crystal, system, theory, remark, initial-state Bader charge of Zr (no core hole) [e], "Bader charge on Zr in the core-hole state, including the charge of the hole [e]"
bare m-ZrO2(-111) surface, "surface Zr atom (bonded to 6 O, and to Cl of the adsorbate; 0.9 Å below the adsorbate-free surface's top heavy atom; one of 2 alike) beside intact adsorbed SiCl4, surface coverage 0.75 nm⁻²", r2SCAN on r2SCAN+rVV10 geometries, "at best metastable, as a reacted form is lower", 2.65, 2.68